Computed values

Q: What does LDA give for Pd2NiPt3Si4 in Amm2 (remark: doubtful: it includes the strain energy of another functional's geometry)?
A: The energy relative to the composition-weighted average of PdNi₂Si₂ and PdPt₂Si₂ in their P4/mbm forms is 16.79 meV/atom.